MgBe4Te5 [#119] / r2SCAN / formation enthalpy: -0.55 eV atom⁻¹
Ca4Cs4AsPSb2 [#40] / PBEsol / formation enthalpy: -0.84 eV atom⁻¹
Ca2ZrO4 [I4/mmm] / r2SCAN / formation enthalpy: -3.37 eV atom⁻¹
HfZrSbAs [P-3m1] / PET-OMat-S (machine-learned potential) / formation enthalpy: -0.87 eV atom⁻¹
PbAs2O6 [#162] / r2SCAN / formation enthalpy: -1.45 eV atom⁻¹
InAlW2Se8 [#8] / AM05 / formation enthalpy: -0.35 eV atom⁻¹
Y2TaNbPb2 [P-4m2] / r2SCAN / formation enthalpy: -0.31 eV atom⁻¹
RbAs4N3O6 [#191] / LDA / formation enthalpy: -1.12 eV atom⁻¹